First-principles data

Crystal, Symmetry, Functional, Result
MgAg2Zn10, "Fmmm, no. 69", r2SCAN meta-GGA, nearest-neighbour spacing d(Zn–Zn) 2.53 Å; closest Ag–Zn contact distance 2.62 Å; closest Mg–Zn contact distance 3.08 Å
stannite-type Cu2MnSnS4, -, r2SCAN meta-GGA, mean Bader effective charge QB of Cu 0.54 e; mean Bader effective charge QB of Mn 1.20 e; mean Bader effective charge QB of Sn 1.52 e; mean Bader effective charge QB of S -0.95 e
AgSO4, "Pnma, no. 62", r2SCAN meta-GGA, principal component of the electric field gradient at the silver site -12.8 ×10²¹ V/m²; η of the EFG at Ag 0.31; principal component of the electric field gradient at the sulfur site -2.78 ×10²¹ V/m²; η of the EFG at S 0.94; magnitude of CQ(S) 4.66 MHz; highest S NQR frequency 2.65 MHz
C16H26Cl2CoN2O2, "P-1, no. 2", r2SCAN+rVV10, Bader volume averaged over N sites 12.6 Å^3; Bader volume averaged over H sites 5.8 Å^3; Bader volume averaged over Co sites 9.9 Å^3; Bader volume averaged over C sites 10.3 Å^3; Bader volume averaged over O sites 12.9 Å^3; Bader volume averaged over Cl sites 30.2 Å^3